{"compound": "AuCu3Sn2Bi2", "space_group": "P3m1", "system": "neutral antisite Au on the Cu sublattice (next to 1 Au, 1 Cu and 6 Sn), 32-atom cell, chemical potentials of the pure elements", "method": "optB88-vdW", "remark": "doubtful: it includes the strain energy of another functional's geometry", "formation enthalpy [eV]": -0.13}
{"compound": "PtGaSi", "space_group": "P4/nmm", "system": "neutral antisite Pt on the Si sublattice, 24-atom cell, chemical potentials of the pure elements", "method": "r²SCAN", "formation enthalpy [eV]": 0.94}